{"formula": "Mn2Sn", "sg": "Pnma", "xc": "DFT (r2SCAN)", "shortest Mn–Sn distance [angstrom]": 2.78}
{"formula": "MnMg6S8", "sg": "Fm-3m", "xc": "DFT (r2SCAN)", "average Bader volume per Mg atom [Å3]": 5.6, "average Bader volume per Mn atom [Å3]": 9.3, "average Bader volume per S atom [Å3]": 28.9}
{"formula": "ZnNbTa2", "sg": "P21/m", "xc": "DFT (r2SCAN)", "EFG tensor eigenvalue Vzz for Nb [×10²¹ V/m²]": -4.49, "niobium electric field gradient (EFG) asymmetry parameter": 0.19, "modulus of the niobium nuclear quadrupole coupling e²Qq/h [MHz]": 34.8, "frequency of the uppermost Nb NQR line [MHz]": 5.77, "EFG tensor eigenvalue Vzz for Zn [×10²¹ V/m²]": -2.40, "zinc electric field gradient (EFG) asymmetry parameter": 0.94}
{"formula": "Pd3Ag", "sg": "Pm-3m", "xc": "DFT (r2SCAN)", "reflectivity at 450 nm [%]": 60, "reflectivity at 550 nm [%]": 63, "reflectivity at 633 nm [%]": 66, "reflectivity at 650 nm [%]": 66}
{"formula": "Zn4LaCa", "sg": "F-43m", "xc": "DFT (r2SCAN)", "average QTAIM charge of Ca [e]": 1.28, "average QTAIM charge of La [e]": 1.14, "average QTAIM charge of Zn [e]": -0.60}
{"formula": "OsRbCs2O4", "sg": "C2", "xc": "DFT (r2SCAN)", "n(Cs 5p) per atom summed over filled states": 5.9, "occupied Cs 5p band center relative to the valence band maximum [eV]": -9.17, "n(Rb 4p) per atom summed over filled states": 6.0, "occupied Rb 4p band center relative to the valence band maximum [eV]": -11.69, "n(Os 5d) per atom summed over filled states": 5.4, "occupied Os 5d band center relative to the valence band maximum [eV]": -4.82}
{"formula": "Eu3Pt2", "sg": "R-3", "xc": "DFT (r2SCAN)", "μ_Pt [μ_B]": -0.09}
{"formula": "RbBiMgTe3", "sg": "P21/m", "xc": "r2SCAN+rVV10", "average QTAIM charge of Rb [e]": 0.80, "average QTAIM charge of Bi [e]": 0.85, "average QTAIM charge of Mg [e]": 1.59, "average QTAIM charge of Te [e]": -1.08}
{"formula": "NpCe2Rb2S6", "sg": "C2/m", "xc": "hybrid DFT (HSE06)", "calculated band-gap energy [eV]": 2.35}
{"formula": "Zr3Pd7", "sg": "C2/m", "xc": "DFT (r2SCAN)", "interband ε2 at 3 eV": 21, "interband ε2 at 5 eV": 11}
{"formula": "CaEu(CN2)Cl2", "sg": "Cm", "xc": "r2SCAN shifted to the HSE06 gap", "RI (long-wavelength limit)": 1.81, "electronic part of the relative permittivity (εel)": 3.29, "RI at 589 nm": 1.86, "optical birefringence (λ → ∞)": 0.228, "birefringence at a wavelength of 589 nm": 0.246, "νd": 21}
{"formula": "LiSiB", "sg": "F-43m", "xc": "DFT (r2SCAN)", "shortest Li–B distance [angstrom]": 2.16, "shortest Si–B distance [angstrom]": 2.16}